According to r2SCAN, InVF3 (space group R-3) has an atomic volume of 17 Å³/atom. According to r2SCAN, rock-salt NaF (space group Fm-3m) has a theoretical density of 2.88 g/cm3, a signed distance to the hull of all other phases (positive above) of -639 meV atom⁻¹ and an energy of cohesion of 3.93 eV atom⁻¹. When it is measured, the density is 2.8 g/cm³ (villiaumite, from specific gravity) and the cohesive energy is 182 kcal/mol (six-coordinate structure). According to r2SCAN+U, monoclinic Li2Ni3IrO8 (space group C2/m) has a theoretical density of 5.98 g/cm3, a signed distance to the hull of all other phases (positive above) of 19 meV atom⁻¹ and an electronic density of states at the Fermi level N(EF) of 0.22 per eV per atom. According to r2SCAN, monoclinic CaBe3O4 (space group C2) has an atomic volume of 10 Å³/atom.